{"formula": "γ''-NbNi3", "sg": "I4/mmm", "case": "(100) surface, 3.6 Å film", "xc": "SevenNet-l3i5 (machine-learned potential)", "specific surface energy [J m-2]": 1.9}
{"formula": "rock-salt NbC", "sg": "Fm-3m", "case": "(001) surface, 9.0 Å film", "xc": "PW91", "remark": "doubtful: it includes the strain energy of another functional's geometry", "specific surface energy [J m-2]": 1.4, "measured": "NbC (Fm-3m): mean surface energy = 2.35 J/m²"}
{"formula": "ZrSiO4", "sg": "I-4m2", "case": "(100) surface, 9.3 Å film", "xc": "PBEsol", "specific surface energy [J m-2]": 0.9}
{"formula": "FePd", "sg": "P63/mmc", "case": "(10-10) surface, 4.6 Å film", "xc": "PBE", "remark": "doubtful: it includes the strain energy of another functional's geometry", "specific surface energy [J m-2]": 1.5}